DFT results

At the r2SCANh level, orthorhombic Rb2TaNiSe4 (Fddd) shows a calculated smallest direct band-gap energy Eg,dir of 1.97 eV, a calculated electronic band gap Eg with SOC included of 1.96 eV, a density of 4.80 g cm⁻³ and a formation energy with respect to competing phases of -14 meV atom⁻¹.
At the r²SCAN level, tetragonal Ag2ZnGeTe4 (I-4) shows a cell volume per atom of 30.5 A^3/atom.
According to r2SCAN+rVV10, CrSi2-type HfSn2 has a ΔEf of -0.33 eV per atom.
At the r²SCAN level, orthorhombic SrCu2O3 (Cmmm) shows a modulus of elasticity in shear of 52 GPa and an E of 135 GPa.